Computed values

baddeleyite-type HfO₂, Liᵢ-Mg_{Hf} pair, charge -1, atom: Mg with 6 O at 2.01 to 2.31 Å and 1 Li at 2.30 Å, part of the defect; r2SCAN ΔSCF (remark: such values missed their lab check, which had only other elements; the frozen core may make Mg's shifts 10 to 20% too large); Mg 2p BE shift referenced to the magnesium-on-hafnium defect with charge -2: 0.14 eV; initial-state contribution to the Mg 2p core-level shift relative to substitutional Mg on the Hf site in charge state -2: 0.27 eV; core-hole screening contribution to the Mg 2p binding-energy shift with respect to substitutional Mg_Hf with charge -2: -0.13 eV